Relaxed structures from a DFT study of randomly placed Hf atoms on Rh sites in Rh (Fm-3m); 2.9 per 100 lattice sites

They can include metastable forms, forms that only their symmetry keeps from distorting, and reference structures, such as a clean host or a free molecule. Many lattices were held, and may come from another functional. Learned potentials proposed many of the starting structures, and made any amorphous part.

A periodic cell (6 Hf and 202 Rh atoms), relaxed in PBEsol with the lattice free:
208
Lattice="3.7885 -9.4755 9.477 3.7885 -7.582 -11.3741 13.2567 5.6844 0.0004" pbc="T T T"
Rh 5.686 -7.551 -9.466
Rh 11.397 -5.665 -9.475
Rh 9.484 -3.77 -9.465
Rh 13.241 -3.757 -9.474
Rh 17.061 -3.776 -9.455
Rh 15.155 -1.904 -9.473
Rh 7.563 -5.65 -9.412
Rh 3.771 -7.581 -7.56
Rh 7.582 -7.566 -7.563
Rh 11.385 -7.584 -7.551
Rh 5.702 -5.678 -7.592
Rh 9.484 -5.68 -7.572
Rh 13.24 -5.689 -7.558
Rh 17.062 -5.706 -7.555
Rh 7.585 -3.758 -7.557
Rh 11.368 -3.782 -7.578
Rh 15.155 -3.796 -7.578
Rh 13.258 -1.891 -7.579
Rh 15.145 -0.002 -7.572
Rh 5.653 -9.48 -7.547
Rh 9.493 -9.483 -7.549
Rh 5.699 -11.384 -5.657
Rh 9.468 -11.374 -5.682
Rh 7.579 -9.476 -5.692
Rh 11.391 -9.476 -5.659
Rh 5.682 -7.592 -5.686
Rh 9.472 -7.585 -5.679
Rh 13.26 -7.582 -5.676
Rh 17.043 -7.584 -5.684
Rh 3.81 -5.709 -5.731
Rh 7.577 -5.668 -5.665
Rh 11.344 -5.692 -5.661
Rh 15.15 -5.688 -5.687
Rh 5.685 -3.79 -5.697
Rh 9.479 -3.794 -5.688
Rh 13.255 -3.797 -5.69
Rh 17.024 -3.799 -5.653
Rh 7.605 -1.91 -5.736
Rh 11.362 -1.898 -5.689
Rh 15.147 -1.895 -5.681
Rh 13.229 0.003 -5.707
Rh 7.602 -0.012 -3.854
Rh 9.47 -13.254 -3.793
Rh 7.575 -11.368 -3.795
Rh 15.157 -11.372 -3.791
Rh 11.346 -11.348 -3.785
Rh 5.703 -9.503 -3.789
Rh 9.476 -9.479 -3.792
Rh 13.258 -9.479 -3.786
Rh 17.045 -9.472 -3.787
Rh 3.812 -7.6 -3.781
Rh 7.58 -7.592 -3.796
Rh 11.367 -7.585 -3.781
Rh 15.148 -7.584 -3.793
Rh 18.931 -7.586 -3.783
Rh 5.683 -5.696 -3.799
Rh 9.475 -5.694 -3.789
Rh 13.258 -5.69 -3.792
Rh 17.042 -5.694 -3.786
Rh 3.822 -3.81 -3.844
Rh 7.58 -3.797 -3.799
Rh 11.343 -3.821 -3.792
Rh 15.15 -3.787 -3.791
Rh 5.732 -1.883 -3.831
Rh 9.471 -1.905 -3.798
Rh 13.236 -1.928 -3.798
Rh 11.368 -0.01 -3.793
Hf 15.139 -0.006 -3.8
Rh 13.22 1.912 -3.8
Hf 3.79 -1.99 -1.966
Rh 7.588 -17.043 -1.894
Rh 9.422 -15.108 -1.896
Rh 11.365 -13.261 -1.894
Rh 7.549 -13.223 -1.891
Rh 15.179 -13.2 -1.883
Rh 5.678 -11.371 -1.892
Rh 9.469 -11.371 -1.895
Rh 13.255 -11.366 -1.895
Rh 17.056 -11.354 -1.895
Rh 7.582 -9.48 -1.895
Rh 11.362 -9.471 -1.888
Rh 15.149 -9.47 -1.9
Rh 18.94 -9.47 -1.887
Rh 5.693 -7.592 -1.895
Rh 9.472 -7.589 -1.896
Rh 13.257 -7.579 -1.896
Rh 17.041 -7.583 -1.891
Rh 3.811 -5.709 -1.902
Rh 7.602 -5.725 -1.9
Rh 11.365 -5.694 -1.896
Rh 15.151 -5.688 -1.898
Rh 1.864 -3.804 -1.883
Rh 5.722 -3.825 -1.897
Rh 9.462 -3.8 -1.895
Rh 13.26 -3.807 -1.898
Rh 17.048 -3.798 -1.896
Rh 11.375 -1.954 -1.913
Rh 7.585 -1.886 -1.919
Rh 15.141 -1.92 -1.877
Rh 5.682 -0.022 -1.922
Rh 9.486 -0.031 -1.901
Rh 13.205 -0.037 -1.88
Rh 11.348 1.893 -1.889
Rh 13.243 3.796 -1.917
Rh 7.554 -15.133 0.01
Rh 9.462 -13.248 0.006
Rh 7.575 -11.361 0.004
Rh 11.364 -11.37 0.001
Rh 15.136 -11.316 0.02
Rh 5.681 -9.475 -0.008
Rh 9.475 -9.48 0
Rh 13.251 -9.469 -0.002
Rh 17.051 -9.471 0.004
Rh 3.793 -7.583 -0.004
Rh 7.588 -7.597 -0.003
Rh 11.366 -7.581 -0.004
Rh 15.147 -7.578 -0.01
Rh 18.933 -7.575 0.01
Rh 5.711 -5.702 0.018
Rh 9.48 -5.691 -0.004
Rh 13.258 -5.689 -0.001
Rh 17.045 -5.69 -0.008
Rh 3.785 -3.848 -0.002
Rh 7.592 -3.82 0.001
Rh 11.361 -3.8 -0.002
Rh 15.153 -3.819 0.013
Rh 1.868 -1.87 0.014
Rh 5.713 -1.904 0.004
Rh 9.451 -1.911 0
Rh 13.251 -1.921 0.001
Rh 7.561 -0.019 0.024
Rh 11.33 -0.04 0.009
Rh 15.137 -0.02 -0.013
Hf 3.795 0.195 0.001
Rh 9.466 1.901 0.001
Rh 13.242 1.867 -0.019
Rh 5.719 1.964 0.047
Rh 11.377 3.82 -0.021
Rh 7.575 -13.26 1.896
Rh 9.465 -11.367 1.897
Rh 13.263 -11.363 1.894
Rh 5.677 -11.341 1.873
Rh 7.58 -9.472 1.892
Rh 11.365 -9.466 1.891
Rh 15.126 -9.465 1.871
Rh 5.684 -7.587 1.892
Rh 9.478 -7.578 1.891
Rh 13.253 -7.573 1.89
Rh 17.039 -7.58 1.887
Rh 3.779 -5.708 1.912
Rh 7.601 -5.717 1.888
Rh 11.368 -5.686 1.892
Rh 15.151 -5.685 1.886
Rh 1.847 -3.823 1.89
Rh 5.709 -3.828 1.899
Rh 9.474 -3.793 1.894
Rh 13.256 -3.795 1.896
Rh 17.042 -3.787 1.887
Rh 7.559 -1.943 1.936
Rh 11.356 -1.898 1.897
Rh 15.166 -1.927 1.888
Rh 13.248 -0.056 1.895
Rh 5.709 0.005 1.918
Rh 9.443 -0.031 1.904
Hf 11.36 1.895 1.907
Hf 3.785 -1.988 1.965
Rh 5.676 -13.248 3.759
Rh 7.577 -11.361 3.79
Rh 5.678 -9.479 3.783
Rh 9.476 -9.469 3.777
Rh 13.273 -9.467 3.781
Rh 3.79 -7.578 3.787
Rh 7.56 -7.565 3.751
Rh 11.37 -7.573 3.792
Rh 15.163 -7.576 3.756
Rh 5.678 -5.691 3.794
Rh 9.478 -5.679 3.78
Rh 13.258 -5.683 3.786
Rh 17.021 -5.685 3.756
Rh 3.778 -3.831 3.828
Rh 7.582 -3.802 3.8
Rh 11.364 -3.768 3.77
Rh 15.144 -3.79 3.788
Rh 9.464 -1.902 3.802
Rh 13.253 -1.899 3.793
Rh 11.357 -0.025 3.82
Rh 15.146 -0.016 3.801
Rh 9.457 -7.57 5.648
Rh 5.65 -11.385 5.654
Rh 7.574 -9.459 5.663
Rh 5.688 -7.576 5.679
Rh 13.286 -7.575 5.664
Rh 3.791 -5.715 5.716
Rh 7.577 -5.652 5.654
Rh 11.368 -5.663 5.664
Rh 15.136 -5.651 5.686
Rh 9.475 -3.79 5.687
Rh 13.259 -3.787 5.683
Rh 17.03 -3.78 5.652
Rh 11.364 -1.921 5.709
Rh 15.143 -1.89 5.681
Rh 7.594 -7.551 7.538
Rh 5.662 -9.463 7.567
Rh 3.772 -7.552 7.585
Hf 11.367 -7.576 7.57
Rh 9.455 -5.652 7.575
Rh 13.277 -5.653 7.578
Rh 15.178 -3.736 7.564

A periodic cell (6 Hf and 202 Rh atoms), relaxed in PBEsol with the lattice free:
208
Lattice="3.7907 -7.5785 -11.3752 -11.3684 3.7958 -7.5865 7.5763 11.3727 -3.7967" pbc="T T T"
Rh -3.782 1.904 -20.854
Rh -1.918 3.821 -20.857
Rh -0.007 5.7 -20.852
Rh -5.711 -1.863 -18.961
Rh -3.788 0.009 -18.956
Rh -3.793 3.795 -18.963
Rh -0.005 3.796 -18.965
Rh -1.898 5.689 -18.969
Rh -0.012 7.592 -18.965
Rh -1.915 1.908 -18.942
Rh 1.866 5.71 -18.92
Rh -5.696 -3.782 -17.062
Rh -7.587 -1.892 -17.067
Rh -3.799 -1.888 -17.056
Rh -5.688 0.008 -17.065
Rh -3.788 1.901 -17.069
Rh -0.007 1.901 -17.07
Rh 3.799 1.899 -17.056
Rh -1.895 3.798 -17.073
Rh 1.894 3.79 -17.064
Rh 5.679 3.794 -17.062
Rh -3.801 5.689 -17.08
Rh -0.01 5.688 -17.075
Rh 3.795 5.695 -17.068
Rh -1.928 7.589 -17.097
Rh 1.887 7.582 -17.069
Rh -0.021 9.484 -17.085
Rh -1.922 0.003 -17.029
Rh 1.878 9.462 -15.258
Rh -3.791 -3.799 -15.179
Rh -0.002 -3.778 -15.15
Rh -5.692 -1.892 -15.175
Rh 1.901 -1.889 -15.165
Rh -7.606 0.007 -15.205
Rh -3.795 0.007 -15.167
Rh 0.031 0.009 -15.193
Rh 3.794 0.001 -15.165
Rh -5.687 1.904 -15.19
Rh -1.895 1.901 -15.176
Rh 1.899 1.904 -15.171
Rh 5.688 1.901 -15.166
Rh -3.802 3.818 -15.209
Rh -0.002 3.788 -15.176
Rh 3.796 3.792 -15.171
Rh 7.582 3.792 -15.168
Rh -1.901 5.669 -15.207
Rh 1.894 5.671 -15.196
Rh 5.691 5.685 -15.172
Rh -3.796 7.584 -15.184
Rh -0.045 7.561 -15.203
Rh 3.804 7.597 -15.191
Rh -1.905 9.485 -15.174
Rh -1.893 -1.867 -15.142
Rh -1.871 -3.788 -13.297
Rh 1.902 -3.779 -13.265
Rh -3.788 -1.906 -13.299
Rh 0.014 -1.89 -13.272
Rh -5.705 0.031 -13.328
Rh -1.872 0.004 -13.294
Rh 1.896 0.006 -13.275
Rh 5.689 0.005 -13.272
Rh -7.563 1.889 -13.29
Rh -3.794 1.921 -13.301
Rh 0.01 1.906 -13.279
Rh 3.794 1.899 -13.278
Rh 7.576 1.897 -13.265
Rh -5.692 3.8 -13.287
Rh -1.918 3.763 -13.312
Rh 1.901 3.804 -13.283
Rh 5.712 3.769 -13.276
Rh 9.469 3.796 -13.271
Rh -3.794 5.685 -13.288
Rh -0.019 5.665 -13.285
Rh 3.816 5.672 -13.286
Rh 7.574 5.686 -13.278
Rh -5.706 7.583 -13.298
Rh -1.893 7.56 -13.294
Hf 1.891 7.582 -13.274
Rh 5.672 7.576 -13.28
Rh -3.83 9.48 -13.313
Rh -0.006 9.508 -13.336
Rh -1.922 11.436 -13.327
Rh -0.019 -5.686 -13.246
Rh 3.797 -1.867 -13.25
Hf -1.913 9.57 -11.473
Rh 3.788 -7.577 -11.374
Rh 1.894 -5.683 -11.378
Rh 0.024 -3.81 -11.375
Rh 3.792 -3.786 -11.377
Rh -1.871 -1.911 -11.38
Rh 1.897 -1.893 -11.38
Rh 5.689 -1.893 -11.374
Rh -7.576 0.011 -11.402
Hf -3.783 0.006 -11.389
Rh -0.001 0.008 -11.381
Rh 3.793 -0.001 -11.386
Rh -9.487 1.935 -11.429
Rh -5.707 1.914 -11.374
Rh -1.852 1.922 -11.404
Rh 1.901 1.899 -11.38
Rh 5.681 1.898 -11.383
Rh -7.602 3.825 -11.388
Rh -3.798 3.787 -11.391
Rh 0.032 3.81 -11.378
Rh 3.801 3.791 -11.389
Rh 7.577 3.791 -11.377
Rh 1.918 5.64 -11.365
Rh -5.709 5.693 -11.409
Rh -1.904 5.666 -11.406
Rh 5.69 5.681 -11.383
Rh 9.459 5.693 -11.388
Rh -3.799 7.582 -11.39
Rh -0.014 7.571 -11.359
Rh 7.571 7.587 -11.388
Rh -5.67 9.482 -11.371
Rh 1.872 9.514 -11.365
Rh -3.826 11.414 -11.381
Rh -0.014 11.393 -11.358
Rh -1.895 13.266 -11.374
Rh 3.806 7.562 -11.342
Rh 1.899 -3.791 -9.484
Rh -3.751 -1.897 -9.454
Rh 0.005 -1.919 -9.51
Rh 3.786 -1.887 -9.487
Rh -5.714 -0.038 -9.493
Rh -1.85 0.019 -9.468
Rh 1.895 0 -9.49
Rh 5.678 0.001 -9.488
Rh -7.608 1.914 -9.516
Rh -3.773 1.939 -9.509
Rh 0.001 1.903 -9.471
Rh 3.816 1.888 -9.513
Rh 1.933 3.744 -9.46
Rh -9.479 3.802 -9.477
Rh -5.715 3.791 -9.497
Rh -1.889 3.816 -9.484
Rh 5.684 3.789 -9.493
Rh -7.561 5.7 -9.455
Rh -3.826 5.658 -9.482
Rh 0.043 5.678 -9.494
Rh 3.792 5.682 -9.48
Rh 7.575 5.689 -9.486
Rh -5.672 7.585 -9.483
Rh 1.888 7.591 -9.492
Rh 5.706 7.59 -9.465
Rh -3.806 9.489 -9.477
Rh 0.003 9.483 -9.457
Rh 3.762 9.457 -9.478
Rh -1.904 11.386 -9.454
Hf -1.904 7.491 -9.392
Rh 1.912 11.389 -9.432
Rh -0.024 13.282 -9.448
Rh -1.865 -1.917 -7.584
Rh 1.896 -1.894 -7.598
Rh -3.767 -0.018 -7.6
Rh 0.022 -0.016 -7.582
Rh 3.796 -0.001 -7.595
Hf -5.68 1.901 -7.578
Rh -1.921 1.909 -7.594
Rh 1.923 1.894 -7.606
Rh 5.678 1.896 -7.594
Rh -7.608 3.811 -7.577
Rh -3.775 3.83 -7.557
Rh 0.008 3.804 -7.597
Rh 3.798 3.792 -7.586
Rh -5.697 5.679 -7.582
Rh 1.906 5.683 -7.583
Rh 5.659 5.684 -7.618
Rh -3.825 7.584 -7.557
Rh 3.79 7.579 -7.587
Rh 7.565 7.594 -7.6
Rh -1.897 9.504 -7.569
Rh 5.68 9.483 -7.584
Rh -0.004 11.376 -7.575
Rh 3.797 11.371 -7.573
Rh -1.865 5.676 -7.535
Rh 0.03 7.572 -7.546
Rh 1.909 9.453 -7.54
Rh 1.896 -3.788 -5.692
Rh 0.005 -1.881 -5.69
Rh -1.913 -0.021 -5.687
Rh 1.91 -0.01 -5.703
Rh -3.754 1.897 -5.66
Hf 0.005 1.899 -5.683
Rh 3.776 1.901 -5.699
Rh -5.683 3.819 -5.665
Rh 1.918 3.816 -5.686
Rh -3.815 5.71 -5.679
Rh 0.016 5.671 -5.669
Rh 3.82 5.709 -5.684
Rh -1.891 7.585 -5.689
Rh 1.926 7.576 -5.655
Rh 5.678 7.584 -5.69
Rh 3.793 9.482 -5.688
Rh 7.568 9.471 -5.675
Rh 5.684 11.375 -5.688
Rh -1.912 3.786 -5.637
Rh -0.005 -0.008 -3.77
Rh -5.677 1.894 -3.796
Rh 1.919 1.901 -3.77
Rh 0.015 3.812 -3.76
Rh 3.797 3.798 -3.787
Rh 1.906 5.69 -3.785
Rh 3.795 7.585 -3.787
Rh 5.655 9.506 -3.79
Rh -1.889 1.898 -3.74
Rh 0 1.901 -1.9
Rh 1.901 3.798 -1.887

A periodic cell (6 Hf and 202 Rh atoms), relaxed in PBEsol with the lattice free:
208
Lattice="-0.0022 7.5771 11.3733 -0.0014 -11.3661 7.5824 15.1631 0 -0.0029" pbc="T T T"
Rh 11.355 0 -0.001
Rh 0.007 -1.895 1.834
Hf 3.883 -1.895 1.813
Rh 7.58 -1.893 1.899
Rh 11.347 -1.896 1.88
Rh 1.889 0.026 1.885
Rh 5.726 0.025 1.894
Rh 9.471 -0.002 1.895
Rh 13.258 0.02 1.872
Rh 5.734 -5.678 3.789
Rh 13.208 -5.664 3.815
Rh 15.153 -3.865 3.794
Rh 3.806 -3.808 3.804
Rh 7.586 -3.791 3.795
Rh 11.347 -3.804 3.791
Rh 5.701 -1.892 3.815
Rh 9.482 -1.89 3.794
Hf 13.289 -1.898 3.785
Rh 3.794 0.014 3.797
Rh 7.59 0.006 3.794
Rh 11.353 0.02 3.794
Rh 15.148 0.079 3.793
Rh 1.923 1.913 3.793
Rh 5.734 1.89 3.793
Rh 9.457 1.917 3.79
Rh 13.207 1.893 3.793
Hf 1.779 -1.893 3.885
Rh 1.913 -7.558 5.732
Rh 5.701 -7.576 5.684
Rh 9.449 -7.584 5.709
Rh 13.257 -7.579 5.681
Rh 3.803 -5.695 5.72
Rh 7.581 -5.677 5.696
Rh 11.355 -5.684 5.7
Rh 15.158 -5.682 5.704
Rh 1.899 -3.831 5.724
Rh 5.694 -3.783 5.691
Rh 9.475 -3.789 5.686
Rh 13.252 -3.782 5.741
Rh 3.815 -1.894 5.694
Rh 7.606 -1.893 5.705
Rh 11.347 -1.891 5.704
Rh 1.896 0.038 5.721
Rh 5.692 -0.002 5.691
Rh 9.476 0.005 5.688
Rh 13.253 0.023 5.716
Rh 3.801 1.911 5.711
Rh 7.584 1.89 5.692
Rh 11.359 1.898 5.697
Rh 15.156 1.904 5.697
Rh 1.894 3.771 5.71
Rh 13.255 3.787 5.686
Rh 15.138 -1.89 5.77
Rh 1.894 -9.482 7.532
Rh 5.714 -9.466 7.603
Rh 9.476 -9.474 7.58
Rh 13.237 -9.45 7.576
Rh 3.805 -7.582 7.584
Rh 7.586 -7.574 7.58
Rh 11.351 -7.579 7.578
Rh 15.156 -7.579 7.577
Rh 1.893 -5.683 7.648
Rh 5.712 -5.683 7.563
Rh 9.472 -5.681 7.587
Rh 13.236 -5.709 7.58
Rh 3.805 -3.792 7.588
Rh 7.587 -3.795 7.586
Rh 11.348 -3.793 7.589
Rh 15.157 -3.792 7.597
Rh 1.926 -1.872 7.577
Rh 5.709 -1.898 7.599
Rh 9.451 -1.897 7.604
Rh 13.226 -1.895 7.614
Rh 3.808 0.005 7.583
Rh 7.584 0.005 7.581
Rh 11.359 0.006 7.587
Rh 15.148 0.008 7.596
Rh 1.889 1.901 7.625
Rh 5.695 1.896 7.572
Rh 9.474 1.9 7.576
Rh 13.263 1.921 7.599
Rh 3.802 3.794 7.586
Rh 7.589 3.784 7.573
Rh 11.357 3.79 7.576
Rh 15.158 3.799 7.58
Rh 7.62 5.684 9.445
Rh 3.799 -9.484 9.47
Rh 11.357 -9.471 9.465
Rh 15.135 -9.456 9.466
Rh 7.61 -9.445 9.469
Rh 1.898 -7.606 9.46
Rh 5.693 -7.579 9.475
Rh 9.472 -7.572 9.477
Rh 13.256 -7.58 9.477
Rh 3.823 -5.687 9.47
Rh 7.576 -5.685 9.483
Rh 11.362 -5.693 9.483
Rh 15.139 -5.696 9.467
Rh 1.897 -3.771 9.464
Rh 5.694 -3.795 9.478
Rh 9.47 -3.796 9.486
Rh 13.254 -3.819 9.453
Rh 3.801 -1.897 9.474
Rh 7.582 -1.898 9.471
Rh 11.351 -1.898 9.47
Rh 15.158 -1.897 9.468
Rh 1.918 -0.002 9.459
Rh 5.698 0.004 9.472
Rh 9.45 0.005 9.455
Rh 13.256 0.006 9.479
Rh 3.811 1.872 9.45
Rh 7.581 1.899 9.474
Rh 11.358 1.896 9.471
Rh 15.155 1.902 9.474
Rh 1.892 3.786 9.471
Rh 5.7 3.781 9.47
Rh 9.477 3.778 9.472
Rh 13.254 3.801 9.459
Rh 3.793 5.68 9.478
Rh 11.356 5.683 9.484
Rh 15.136 5.685 9.456
Rh 5.732 -1.873 11.346
Rh 13.218 -1.895 11.332
Rh 0.013 -0.01 11.339
Rh 11.341 -0.001 11.348
Rh 1.895 1.898 11.327
Rh 13.259 1.891 11.327
Rh 3.809 3.755 11.333
Rh 5.727 5.685 11.328
Rh 9.449 5.684 11.341
Rh 3.813 -7.61 11.376
Rh 7.58 -7.578 11.379
Rh 11.366 -7.579 11.376
Rh 15.137 -7.607 11.376
Hf 1.898 -5.696 11.371
Rh 5.678 -5.691 11.377
Rh 9.471 -5.692 11.369
Rh 13.27 -5.682 11.374
Rh 3.825 -3.769 11.369
Rh 7.577 -3.79 11.372
Rh 11.362 -3.797 11.371
Rh 15.133 -3.78 11.362
Rh 1.898 -1.907 11.373
Rh 9.472 -1.903 11.365
Rh 3.797 -0.002 11.367
Rh 7.591 -0.002 11.367
Rh 5.692 1.885 11.369
Rh 9.474 1.893 11.365
Rh 7.585 3.784 11.362
Rh 11.358 3.787 11.369
Rh 15.157 3.788 11.364
Rh 1.903 5.667 11.352
Rh 13.238 5.68 11.356
Rh 15.156 7.575 11.366
Rh 3.82 -1.888 13.245
Rh 15.152 -1.922 13.227
Rh 1.883 0.024 13.243
Rh 13.259 3.756 13.241
Rh 5.695 -7.573 13.271
Rh 9.474 -7.574 13.266
Rh 3.821 -5.689 13.287
Rh 7.582 -5.681 13.26
Rh 11.363 -5.678 13.267
Rh 15.132 -5.687 13.284
Rh 1.913 -3.808 13.266
Rh 5.696 -3.788 13.267
Rh 9.452 -3.81 13.263
Rh 13.254 -3.784 13.265
Rh 7.584 -1.895 13.27
Rh 11.343 -1.913 13.269
Rh 5.693 0.005 13.261
Rh 9.482 -0.007 13.264
Hf 13.261 0.006 13.265
Rh -0.002 1.89 13.254
Rh 3.794 1.906 13.264
Rh 7.614 1.868 13.254
Rh 11.337 1.91 13.257
Rh 1.913 3.799 13.263
Rh 5.719 3.758 13.261
Rh 9.445 3.812 13.265
Rh 1.894 -5.674 15.161
Rh 5.734 -5.702 15.19
Rh 9.479 -5.681 15.16
Rh 13.215 -5.699 15.183
Rh 3.822 -3.809 15.167
Rh 7.58 -3.786 15.158
Rh 11.364 -3.786 15.16
Rh 15.13 -3.807 15.16
Hf 1.892 -1.888 15.155
Rh 5.681 -1.888 15.153
Rh 9.469 -1.894 15.161
Rh 13.272 -1.916 15.174
Rh 3.812 0.033 15.159
Rh 7.583 0 15.163
Rh 11.344 -0.001 15.185
Rh 15.158 0.039 15.198
Rh 1.924 1.877 15.165
Rh 9.45 1.873 15.174
Rh 9.475 -3.777 17.049
Rh 3.82 -1.87 17.041
Rh 1.893 -3.799 17.066
Rh 5.699 -3.784 17.05
Rh 13.251 -3.802 17.084
Rh 7.574 -1.899 17.055
Rh 11.361 -1.896 17.054
Rh 15.136 -1.898 17.072
Rh 3.803 -3.758 18.923
Rh 7.589 -3.785 18.948
